HSE06 + spin-orbit coupling run on Al0.875Ga0.125As0.5625P0.4375/Ge (substrate: GaAs(110)) (remark: this method failed a lab check: barrier for electrons) finished: conduction band offset (Ge relative to Al0.875Ga0.125As0.5625P0.4375) = 0.045 eV
a dielectric-dependent hybrid + spin-orbit coupling run on NaTa0.75Sb0.25O3/PbTiO3 on NaTa0.75Sb0.25O3(001) (remark: this method failed a lab check: barrier for electrons) finished: conduction band offset (PbTiO3 relative to NaTa0.75Sb0.25O3) = -0.761 eV